Relaxed structures from a DFT study of these cases:
- C on O's site with added H near the interface of amorphous Al2O3 on amorphous InGa3Zn2O8
- C on O's site near the interface of amorphous Al2O3 on amorphous InGa3Zn2O8

They can include metastable forms and reference structures, such as a clean host or a free molecule. Learned potentials proposed many of the starting structures, and made any amorphous part.

A periodic cell (Al52CGa30In10O157Zn20, charge +2), relaxed in r2SCAN:
270
Lattice="11 0 0 0 11 0 0 0 25.3497" pbc="T T T"
Ga 8.348 3.893 0.215
O 7.828 9.385 0.236
O 0.273 9.91 0.277
In 2.517 3.918 0.427
Zn 7.487 0.337 0.695
Zn 3.588 0.685 0.693
O 5.583 7.207 0.711
Ga 9.569 9.114 0.903
Ga 5.534 5.252 0.994
Ga 3.445 7.361 1.026
O 5.777 3.22 1.222
O 3.674 5.482 1.172
O 8.922 5.462 1.154
In 10.959 6.203 1.213
O 1.509 7.733 1.2
O 9.001 2.826 1.597
O 2.986 2.308 1.688
Zn 10.947 2.881 1.675
O 3.297 10.089 1.729
O 0.366 0.996 1.76
Zn 1.437 9.716 1.891
O 8.976 10.569 2.121
O 6.258 0.412 2.218
O 0.758 4.498 2.327
O 9.849 7.813 2.303
Ga 6.034 2.16 2.66
Zn 8.277 6.435 2.732
O 5.987 5.537 2.845
O 3.924 7.814 2.839
Ga 10.277 0.403 3.142
Zn 8.722 3.739 3.221
O 7.244 7.995 3.165
Ga 5.607 7.3 3.448
In 7.279 10.024 3.423
Ga 2.822 2.043 3.471
Ga 3.853 9.86 3.454
O 0.378 9.86 3.604
O 4.637 2.607 3.913
O 7.293 2.571 3.947
O 0.935 6.76 3.935
Ga 10.694 8.11 3.923
Zn 4.757 4.642 3.98
O 2.908 0.369 4.133
Ga 1.236 4.846 4.068
O 10.011 1.867 4.294
O 8.756 5.284 4.291
Zn 2.774 7.173 4.407
O 5.429 9.732 4.393
O 1.727 2.963 4.593
O 3.07 5.236 4.738
O 8.608 10.733 4.894
O 2.974 8.951 5.106
Zn 1.62 10.385 5.109
Ga 8.29 1.581 5.179
O 5.155 7.188 5.288
Ga 5.428 2.507 5.627
O 9.968 8.05 5.593
O 5.89 4.314 5.729
Zn 10.759 2.89 5.842
O 0.468 4.721 5.804
Ga 4.677 8.899 5.993
O 6.632 1.211 6.091
In 7.876 4.973 6.164
O 8.783 2.891 6.523
In 2.402 3.965 6.522
Zn 10.704 6.378 6.481
Zn 4.829 5.855 6.636
In 9.034 9.585 6.602
O 0.554 10.456 6.671
O 3.994 2.523 6.807
O 4.57 10.516 7.02
O 7.018 9.183 7.142
O 1.202 7.252 7.338
Ga 6.365 10.907 7.398
O 1.04 2.568 7.535
O 9.212 5.761 7.502
Ga 0.773 8.934 7.713
Zn 1.528 0.702 7.773
O 3.388 5.299 7.844
O 6.418 5.953 7.79
O 4.314 8.081 7.829
O 8.716 0.217 7.997
Ga 4.435 1.997 8.517
In 8.19 2.206 8.492
Zn 2.704 7.108 8.532
O 10.046 8.989 8.513
O 6.147 1.278 8.709
In 6.265 7.9 8.741
Ga 3.932 9.874 8.684
O 2.123 9.428 8.863
O 3.151 0.789 9.008
Ga 6.016 4.838 9.208
Zn 9.22 5.001 9.236
Ga 0.692 2.815 9.363
O 0.295 0.616 9.545
O 4.686 3.503 9.536
O 7.529 3.945 9.463
O 9.878 3.108 9.619
O 1.585 4.534 9.608
O 5.545 9.742 9.645
Ga 9.627 10.796 9.647
Ga 3.391 4.779 9.838
Ga 9.5 7.927 9.94
O 7.772 7.381 10.04
O 4.864 6.109 10.052
Zn 1.853 10.853 10.334
Zn 6.313 0.307 10.544
O 8.266 0.915 10.49
O 10.115 6.291 10.462
O 2.236 7.134 10.606
O 9.848 9.451 11.03
C 1.034 2.508 11.319
In 0.905 5.653 11.253
O 3.103 9.893 11.344
In 9.054 2.486 11.646
Zn 7.987 6.297 11.761
O 0.399 3.469 11.867
O 3.399 4.906 11.905
Ga 4.496 6.459 11.879
O 5.27 1.005 12.03
Ga 2.265 8.412 11.969
O 8.454 4.446 12.182
O 6.177 6.854 12.413
Zn 4.191 10.555 12.847
O 10.217 1.098 12.885
Ga 1.099 1.226 12.879
Ga 9.878 9.104 12.869
O 3.633 7.679 13.023
O 8.502 7.875 13.006
O 0.653 8.258 12.976
Ga 6.095 1.939 13.335
O 0.546 5.561 13.297
O 5.976 3.76 13.521
O 2.115 10.879 13.523
O 7.947 2.114 13.57
Zn 4.074 4.181 13.574
Ga 6.739 8.21 13.552
O 6.191 9.988 13.711
Al 7.867 4.065 13.812
O 1.275 2.616 14.046
Al 0.22 4.028 14.089
Al 0.705 7.011 14.283
O 9.741 10.004 14.47
Ga 9.42 0.924 14.631
O 9.544 3.895 14.629
O 7.553 5.588 14.754
O 4.253 5.709 14.935
Al 3.813 7.533 14.899
O 5.46 1.377 15.043
O 5.832 7.597 15.109
O 3.514 9.339 15.146
O 2.146 6.799 15.199
Al 2.108 10.436 15.225
Al 6.379 10.846 15.271
O 3.33 3.429 15.395
O 10.364 7.232 15.36
Al 5.925 5.765 15.574
O 7.987 0.367 15.844
Al 1.546 2.498 15.824
O 0.936 4.309 15.763
Al 2.63 5.128 15.806
Al 8.786 6.466 15.771
O 2.361 0.958 16.043
O 10.53 1.857 15.954
Al 10.019 8.96 15.988
O 0.751 9.612 16.037
Al 4.793 2.698 16.131
O 8.325 8.206 16.098
Al 9.714 3.448 16.442
O 5.85 4.114 16.417
O 5.811 9.779 16.526
Al 6.679 8.203 16.765
O 9.008 5.112 16.925
Al 4.163 9.343 16.858
O 8.062 2.809 16.996
O 4.079 7.607 16.976
O 6.758 6.345 17.157
Al 7.321 4.397 17.391
Al 7.974 1.129 17.483
O 4.393 1.953 17.642
O 2.669 5.271 17.559
O 2.933 10.199 17.626
O 1.631 2.589 17.736
Al 1.205 9.606 17.789
Al 2.764 1.032 17.921
Al 2.927 6.935 18.137
O 10.278 9.102 18.076
O 10.374 3.441 18.182
O 1.483 7.932 18.222
O 6.576 0.547 18.356
O 9.431 0.779 18.426
Al 1.311 4.327 18.359
Al 10.986 1.782 18.5
O 6.933 8.499 18.497
O 0.978 0.22 18.554
O 0.215 5.701 18.55
Al 9.555 5.03 18.947
Al 10.843 7.404 18.946
Al 7.335 6.795 18.96
O 9.089 6.838 19.045
O 7.577 4.771 19.098
Al 5.218 1.526 19.208
Al 9.553 10.241 19.33
O 4.729 9.335 19.543
Al 6.445 9.98 19.501
O 3.466 0.938 19.653
O 3.539 6.764 19.757
O 6.046 2.875 20.136
O 1.979 4.24 20.069
O 6.031 6.421 20.106
O 0.555 1.907 20.213
O 8.079 10.144 20.228
Al 1.077 0.163 20.465
Al 6.207 4.672 20.549
O 5.746 0.423 20.64
Al 4.954 7.823 20.577
O 2.178 9.745 20.571
O 9.872 4.698 20.671
O 0.269 7.478 20.663
Al 3.865 10.466 20.668
Al 3.028 5.487 20.842
O 10.545 10.312 20.752
Al 1.383 3.021 21.243
O 4.45 4.579 21.394
O 6.334 8.718 21.391
Al 6.648 1.774 21.497
Al 1.801 8.158 21.526
Al 0.129 5.818 21.553
O 1.889 6.26 21.935
O 3.68 8.214 21.853
Al 7.71 9.616 21.884
O 8.328 2.349 21.958
O 7.261 4.871 22.037
Al 8.94 4.198 22.132
O 1.081 0.424 22.261
O 2.759 2.442 22.251
O 0.504 3.99 22.39
O 3.978 10.926 22.488
Al 10.709 10.192 22.583
Al 4.204 3.372 22.669
O 9.177 9.067 22.714
O 7.184 0.134 22.837
O 9.857 6.029 22.776
O 5.691 2.433 22.853
Al 2.552 0.821 23.048
O 0.901 8.841 23.03
Al 6.641 5.766 23.446
O 5.08 6.414 23.379
Al 8.542 1.41 23.474
Al 9.318 7.478 23.541
Al 4.265 7.918 23.469
Al 5.446 10.832 23.52
O 10.025 0.492 23.876
O 9.318 3.735 23.929
O 7.64 7.13 24.018
Al 0.085 3.971 24.066
O 5.478 9.144 24.069
O 4.095 3.486 24.429
O 2.96 8.036 24.645
O 2.152 0.552 24.706
Al 5.746 2.611 24.784
O 6.68 4.596 24.835
Al 1.133 8.406 24.781
O 5.185 0.86 24.932
O 7.571 1.945 24.874
O 0.959 5.176 24.993
O 10.331 7.72 24.982
Al 6.632 8.205 25.049
O 0.571 2.606 25.081
Al 0.442 0.763 25.232

A periodic cell (Al52CGa30In10O157Zn20, charge +2), relaxed in r2SCAN:
270
Lattice="11 0 0 0 11 0 0 0 25.3497" pbc="T T T"
Ga 8.35 3.893 0.234
O 7.82 9.375 0.228
O 0.252 9.912 0.281
In 2.513 3.922 0.4
Zn 7.44 0.312 0.712
Zn 3.59 0.703 0.684
O 5.636 7.197 0.814
Ga 9.541 9.112 0.918
Ga 5.531 5.247 0.986
Ga 3.382 7.343 1.034
O 5.762 3.203 1.245
O 3.667 5.482 1.18
O 8.871 5.467 1.2
In 10.906 6.198 1.218
O 1.469 7.726 1.21
O 8.976 2.838 1.639
O 0.335 1.019 1.732
O 2.972 2.335 1.691
Zn 10.923 2.911 1.671
O 3.248 10.179 1.797
Zn 1.415 9.7 1.886
O 6.173 0.371 2.222
O 8.896 10.559 2.151
O 9.797 7.802 2.323
O 0.706 4.523 2.369
Ga 5.965 2.119 2.675
Zn 8.238 6.452 2.795
O 3.863 7.881 2.812
O 5.942 5.519 2.864
Ga 10.23 0.418 3.077
Zn 8.612 3.739 3.253
O 7.178 8.017 3.261
Ga 5.535 7.294 3.352
Ga 2.743 2.064 3.458
Ga 3.788 9.945 3.521
In 7.17 10.041 3.5
O 0.299 9.855 3.552
Zn 4.698 4.584 3.932
Ga 10.641 8.111 3.946
O 7.219 2.493 3.977
O 4.573 2.561 3.955
O 0.914 6.787 3.983
Ga 1.214 4.887 4.101
O 2.792 0.425 4.186
O 9.966 1.802 4.295
O 8.65 5.265 4.343
Zn 2.767 7.214 4.401
O 1.682 2.989 4.611
O 5.306 9.943 4.57
O 3.051 5.239 4.724
O 8.446 10.721 4.998
O 2.823 9.014 5.138
Zn 1.459 10.454 5.064
Ga 8.252 1.568 5.215
O 4.967 7.349 5.192
O 9.934 8.024 5.623
Ga 5.352 2.495 5.678
O 5.801 4.292 5.719
Zn 10.703 2.921 5.769
O 0.48 4.727 5.87
Ga 4.471 8.985 6.087
In 7.763 5.001 6.248
O 6.6 1.312 6.31
Zn 4.746 5.941 6.396
O 8.776 2.9 6.481
In 2.395 3.9 6.548
Zn 10.672 6.365 6.531
O 0.273 10.331 6.528
In 8.96 9.566 6.662
O 3.928 2.399 6.926
O 6.91 9.243 7.247
O 4.355 10.553 7.297
O 0.934 2.466 7.484
O 9.137 5.839 7.513
O 1.259 7.136 7.452
Ga 6.17 10.9 7.451
O 6.28 6.168 7.619
Ga 0.781 8.833 7.555
Zn 1.069 0.589 7.737
O 3.601 5.154 7.748
O 4.081 8.08 7.903
O 8.718 0.262 8.075
In 7.961 2.22 8.393
O 10.096 8.948 8.433
Ga 4.419 2.024 8.643
O 1.911 9.959 8.59
Zn 2.753 6.676 8.678
O 7.122 4.047 8.838
In 6.175 7.903 8.841
O 6.021 1.165 8.874
Ga 5.472 4.962 8.865
Ga 3.753 9.644 8.922
Ga 0.34 2.8 9.237
Zn 8.811 5.041 9.203
O 9.592 3.183 9.528
O 0.147 0.878 9.66
O 4.579 3.507 9.676
Ga 9.473 10.937 9.745
O 1.589 4.073 9.754
O 3.013 1.19 9.935
Ga 9.548 7.955 9.854
O 5.367 9.66 9.851
O 4.955 6.378 9.997
O 7.789 7.722 10.1
O 9.906 6.242 10.392
Zn 1.157 10.355 10.434
O 1.93 6.906 10.524
O 8.17 0.913 10.643
Zn 6.309 0.173 10.663
Ga 3.157 3.704 10.816
O 10.21 9.532 10.935
C 2.608 1.803 10.979
O 2.827 9.643 11.044
In 0.596 5.385 11.174
In 9.205 2.511 11.691
Zn 8.075 6.354 11.712
Ga 4.707 6.43 11.816
Ga 2.24 8.099 11.892
O 0.068 3.458 11.969
O 5.203 0.924 12.098
O 8.295 4.433 12.069
O 3.63 4.886 12.102
O 6.324 6.874 12.462
Zn 3.817 10.668 12.496
Ga 1.211 1.377 12.598
O 10.4 0.941 12.742
Ga 10.029 9.168 12.846
O 3.705 7.606 12.906
O 8.679 7.917 12.914
O 0.737 8.279 13.012
O 0.623 5.605 13.248
Ga 6.212 1.781 13.377
O 2.105 10.895 13.37
O 8.082 2.008 13.548
O 6.082 3.612 13.559
Ga 6.931 8.253 13.569
Zn 4.238 4.111 13.741
O 6.625 10.044 13.742
Al 0.26 3.961 13.806
Al 7.902 4.073 13.76
O 1.494 2.64 13.873
Al 0.741 6.994 14.283
O 9.6 3.906 14.514
O 9.828 10.013 14.456
Ga 9.528 0.905 14.554
O 7.605 5.589 14.737
Al 3.869 7.503 14.812
O 4.326 5.7 14.956
O 3.517 9.309 15.043
O 5.606 1.342 15.109
O 5.882 7.616 15.068
Al 2.119 10.433 15.081
O 2.21 6.776 15.154
Al 6.566 10.83 15.306
O 3.41 3.404 15.435
O 10.423 7.248 15.377
O 0.958 4.247 15.644
Al 5.992 5.787 15.582
Al 1.606 2.465 15.704
Al 8.841 6.48 15.746
O 10.658 1.874 15.81
Al 2.64 5.104 15.776
O 8.159 0.343 15.895
O 2.423 0.918 15.959
O 8.355 8.223 16.033
Al 10.065 8.982 15.981
O 0.818 9.618 15.997
Al 4.899 2.68 16.142
Al 9.884 3.501 16.324
O 5.937 4.114 16.418
O 5.849 9.79 16.504
Al 6.709 8.211 16.724
Al 4.184 9.352 16.716
O 8.211 2.829 16.926
O 9.108 5.128 16.882
O 4.137 7.625 16.942
O 6.836 6.365 17.13
Al 7.438 4.383 17.342
Al 8.096 1.174 17.465
O 2.685 5.277 17.525
O 4.452 1.95 17.637
O 3.034 10.194 17.619
O 1.701 2.561 17.681
Al 1.291 9.617 17.736
Al 2.83 1.024 17.875
O 10.319 9.117 18.035
O 10.484 3.451 18.126
Al 2.987 6.943 18.104
O 1.536 7.943 18.189
O 6.665 0.604 18.32
Al 1.359 4.304 18.34
O 1.056 0.209 18.534
O 9.512 0.798 18.45
Al 0.078 1.785 18.482
O 6.989 8.522 18.451
O 0.282 5.703 18.568
Al 9.616 5.036 18.915
Al 7.393 6.812 18.915
Al 10.901 7.417 18.911
O 9.146 6.848 19.003
O 7.648 4.769 19.054
Al 5.268 1.558 19.2
Al 9.585 10.229 19.317
Al 6.507 10.05 19.373
O 3.53 0.941 19.637
O 4.852 9.342 19.634
O 3.589 6.77 19.733
O 6.079 2.911 20.131
O 2.034 4.219 20.052
O 6.092 6.433 20.066
O 0.618 1.898 20.198
O 8.091 10.076 20.214
Al 1.124 0.149 20.448
Al 6.258 4.697 20.526
O 5.828 0.456 20.616
O 0.302 7.507 20.638
Al 5.029 7.822 20.624
O 2.244 9.744 20.578
O 9.895 4.702 20.651
O 10.582 10.309 20.733
Al 3.924 10.487 20.659
Al 3.059 5.494 20.811
Al 1.413 3.025 21.238
O 4.489 4.62 21.407
Al 6.672 1.815 21.494
Al 0.139 5.843 21.509
Al 1.838 8.153 21.517
O 6.365 8.576 21.607
O 1.895 6.24 21.901
O 3.701 8.151 21.876
Al 7.713 9.578 21.884
O 8.351 2.349 21.987
O 7.287 4.884 22.035
Al 8.977 4.216 22.137
O 1.115 0.411 22.249
O 2.79 2.448 22.251
O 0.497 3.967 22.383
O 4.023 10.927 22.482
Al 10.734 10.185 22.564
Al 4.228 3.395 22.666
O 9.879 6.047 22.745
O 9.203 9.068 22.709
O 7.198 0.102 22.857
O 5.715 2.456 22.856
Al 2.583 0.819 23.037
O 0.918 8.831 23.027
Al 8.531 1.359 23.477
Al 6.656 5.754 23.458
O 5.087 6.393 23.523
Al 9.319 7.479 23.533
Al 4.273 7.903 23.498
Al 5.469 10.799 23.54
O 10.048 0.493 23.862
O 9.321 3.8 23.957
Al 0.088 3.986 24.061
O 7.66 7.101 24.052
O 5.443 9.136 24.157
O 4.104 3.488 24.431
O 2.158 0.56 24.697
O 2.945 8.026 24.665
Al 5.765 2.617 24.784
O 6.675 4.561 24.844
Al 1.109 8.398 24.78
O 5.195 0.864 24.93
O 7.588 1.926 24.889
O 0.952 5.19 25.006
O 10.319 7.714 24.988
O 0.574 2.624 25.082
Al 6.632 8.172 25.07
Al 0.44 0.771 25.211

A periodic cell (Al52CGa30In10O157Zn20, charge +2), relaxed in r2SCAN:
270
Lattice="11 0 0 0 11 0 0 0 25.3497" pbc="T T T"
Ga 8.34 3.843 0.229
O 7.852 9.353 0.221
O 0.276 9.89 0.306
In 2.486 3.862 0.453
Zn 7.518 0.299 0.693
Zn 3.613 0.689 0.724
O 5.7 7.136 0.826
Ga 9.563 9.068 0.924
Ga 5.536 5.178 0.973
Ga 3.342 7.259 1.017
O 8.878 5.429 1.129
O 5.768 3.145 1.236
O 3.675 5.429 1.151
In 10.899 6.153 1.189
O 1.46 7.696 1.197
O 8.967 2.786 1.629
Zn 10.909 2.882 1.713
O 0.351 1.001 1.765
O 2.968 2.286 1.75
Zn 1.445 9.612 1.908
O 3.16 10.38 2.06
O 8.951 10.519 2.137
O 6.229 0.304 2.157
O 0.727 4.505 2.33
O 9.814 7.734 2.306
Ga 5.969 2.031 2.647
Zn 8.229 6.34 2.749
O 3.888 7.848 2.714
O 5.973 5.435 2.822
Ga 10.264 0.364 3.104
Ga 5.574 7.252 3.182
O 7.235 7.961 3.179
Zn 8.622 3.586 3.303
In 7.252 9.985 3.446
Ga 2.734 1.951 3.516
O 0.293 9.769 3.563
Ga 3.798 10.018 3.704
O 4.591 2.441 3.932
Zn 4.76 4.495 3.939
O 1 6.764 3.93
Ga 10.64 7.986 3.935
O 7.213 2.34 3.984
Ga 1.244 4.868 4.074
O 9.94 1.783 4.254
O 8.678 5.18 4.291
Zn 2.889 7.14 4.334
O 1.66 2.996 4.535
O 5.432 9.909 4.497
O 2.756 0.45 4.59
O 3.104 5.184 4.705
O 8.562 10.618 4.992
O 5.118 7.217 5.072
O 3.017 8.907 5.086
Zn 1.405 10.025 5.091
Ga 8.272 1.458 5.25
Ga 5.429 2.362 5.634
O 10.018 7.977 5.638
Zn 10.793 2.837 5.703
O 5.874 4.161 5.67
O 0.496 4.73 5.844
Ga 4.801 8.853 6.023
In 7.823 4.955 6.2
Zn 4.849 5.847 6.341
O 6.659 1.199 6.359
O 8.8 2.835 6.465
In 2.386 3.941 6.551
Zn 10.77 6.343 6.68
In 8.866 9.372 6.66
Zn 2.508 0.713 6.794
O 3.912 2.326 6.804
O 0.97 10.4 6.859
O 4.463 10.499 7.049
O 6.802 9.038 7.051
O 1.047 2.275 7.192
O 9.174 5.738 7.526
O 6.331 5.947 7.61
O 1.292 7.123 7.592
O 3.704 5.076 7.719
Ga 6.29 10.765 7.652
O 4.247 8.05 7.78
Ga 0.909 8.877 7.875
O 8.413 0.035 8.139
In 7.853 2.204 8.309
O 10.057 8.891 8.396
Ga 4.311 1.937 8.604
Zn 2.929 6.741 8.633
Ga 3.839 9.755 8.718
Ga 0.245 2.147 8.834
In 6.161 7.726 8.777
O 3.071 0.655 8.939
O 6.002 1.246 8.855
Ga 5.394 4.789 8.932
O 7.073 3.962 9.161
Zn 8.815 4.989 9.244
O 2.119 9.212 9.209
O 9.549 2.894 9.368
O 5.588 9.758 9.528
O 1.585 4.518 9.56
O 0.072 0.54 9.717
O 4.325 3.318 9.776
Ga 9.514 7.816 9.794
Ga 9.378 10.758 9.771
O 4.889 6.285 9.918
O 7.794 7.251 9.948
C 0.97 3.525 10.018
O 10.153 6.203 10.31
Zn 1.809 10.872 10.259
Zn 6.229 0.315 10.642
O 8.147 0.802 10.755
O 2.486 7.004 10.826
O 9.783 9.323 10.939
O 0.443 3.634 11.209
In 0.898 5.782 11.267
Ga 3.497 2.843 11.386
O 3.143 9.999 11.419
In 9.212 2.502 11.518
Zn 7.807 6.298 11.708
Ga 4.317 6.38 11.696
Ga 2.361 8.479 11.995
O 5.143 1.308 12.053
O 8.467 4.458 12.087
O 3.604 4.625 12.114
O 6.027 6.864 12.345
O 10.531 1.353 12.738
Ga 1.43 1.603 12.681
Ga 9.827 9.054 12.765
O 0.671 8.312 12.926
Zn 4.119 10.735 12.94
O 8.389 7.91 12.956
O 3.617 7.61 13.071
O 0.515 5.644 13.302
Ga 6.238 1.989 13.371
Ga 6.606 8.249 13.441
O 2.173 0.139 13.535
O 8.103 2.092 13.518
O 6.142 3.795 13.616
O 6.122 10.091 13.646
Al 7.956 4.163 13.767
Zn 4.262 4.257 13.829
O 1.362 2.897 13.962
Al 0.235 4.197 14.204
Al 0.733 7.101 14.265
O 9.763 10.108 14.282
Ga 9.545 1.036 14.453
O 9.561 3.992 14.636
O 7.592 5.683 14.732
Al 3.804 7.57 14.894
O 5.54 1.449 15.062
O 4.282 5.775 15.076
O 5.835 7.678 15.082
O 3.434 9.393 15.109
O 2.137 6.83 15.228
Al 2.056 10.55 15.179
Al 6.441 10.897 15.238
O 10.349 7.343 15.29
O 3.363 3.48 15.5
Al 5.986 5.847 15.594
O 8.071 0.37 15.802
O 10.599 1.946 15.838
Al 1.568 2.568 15.804
Al 8.786 6.561 15.787
Al 9.983 9.089 15.827
O 0.947 4.38 15.855
Al 2.655 5.195 15.882
O 0.688 9.739 16.021
O 2.365 1.026 16.057
O 8.338 8.329 16.076
Al 4.848 2.741 16.186
Al 9.745 3.491 16.444
O 5.892 4.177 16.448
O 5.791 9.862 16.48
Al 6.678 8.298 16.732
Al 4.131 9.427 16.78
O 9.034 5.165 16.914
O 8.103 2.832 16.961
O 4.1 7.699 16.98
O 6.824 6.445 17.126
Al 8.032 1.144 17.432
Al 7.376 4.414 17.388
O 2.703 5.344 17.623
O 2.934 10.245 17.638
O 4.412 1.983 17.668
O 1.638 2.64 17.761
Al 1.175 9.659 17.788
Al 2.764 1.076 17.942
O 10.368 3.468 18.189
Al 2.967 7.022 18.166
O 1.5 7.981 18.201
O 10.324 9.153 18.173
O 6.616 0.607 18.327
O 9.455 0.811 18.438
Al 1.338 4.381 18.381
O 6.936 8.578 18.464
O 1.004 0.273 18.585
Al 0.007 1.831 18.559
O 0.224 5.741 18.568
Al 7.349 6.872 18.934
Al 9.566 5.078 18.958
O 9.099 6.886 19.043
Al 10.86 7.462 18.952
O 7.595 4.813 19.084
Al 5.24 1.581 19.222
Al 6.469 10.083 19.426
Al 9.556 10.273 19.37
O 4.799 9.377 19.636
O 3.494 0.974 19.673
O 3.554 6.829 19.792
O 6.056 2.935 20.14
O 1.999 4.274 20.092
O 6.053 6.472 20.085
O 8.061 10.109 20.244
O 0.57 1.937 20.26
Al 1.088 0.186 20.501
Al 6.231 4.725 20.543
O 5.803 0.482 20.63
Al 4.993 7.862 20.646
O 2.199 9.768 20.595
O 9.88 4.721 20.674
O 0.29 7.504 20.673
Al 3.878 10.506 20.686
O 10.537 10.374 20.796
Al 3.043 5.531 20.858
Al 1.412 3.052 21.269
O 4.468 4.633 21.424
Al 6.657 1.835 21.503
Al 1.819 8.173 21.546
Al 0.138 5.841 21.555
O 6.333 8.635 21.597
O 3.683 8.202 21.908
Al 7.706 9.597 21.91
O 8.339 2.355 21.975
O 7.271 4.893 22.041
O 1.89 6.272 21.957
Al 8.962 4.228 22.151
O 1.113 0.43 22.299
O 2.782 2.458 22.271
O 0.502 4 22.402
O 4.012 10.934 22.498
Al 10.718 10.203 22.611
Al 4.214 3.41 22.693
O 9.191 9.065 22.723
O 9.855 6.031 22.773
O 7.191 0.111 22.872
O 5.703 2.472 22.862
O 0.908 8.849 23.045
Al 2.587 0.832 23.08
Al 8.542 1.384 23.476
Al 6.638 5.745 23.472
O 5.069 6.39 23.512
Al 9.303 7.474 23.541
Al 4.272 7.908 23.517
Al 5.466 10.783 23.548
O 10.038 0.487 23.896
O 9.325 3.739 23.947
O 7.644 7.096 24.04
Al 0.09 3.959 24.078
O 5.451 9.123 24.183
O 4.083 3.464 24.456
O 2.176 0.535 24.74
O 2.947 8.031 24.682
Al 5.75 2.59 24.784
O 6.664 4.527 24.829
Al 1.105 8.391 24.783
O 5.168 0.851 24.921
O 7.58 1.917 24.882
O 0.966 5.168 24.995
O 10.322 7.704 24.98
O 0.584 2.599 25.1
Al 6.648 8.158 25.092
Al 0.458 0.749 25.257
